{"compound": "CoCu2O2S2Sr2", "space_group": "I4/mmm", "system": "(107) slab", "method": "r2SCAN", "γ_surf [J/m²]": 0.78}
{"compound": "IrKSe2", "space_group": "P-3m1", "system": "(10-11) slab", "method": "r2SCAN", "γ_surf [J/m²]": 0.60}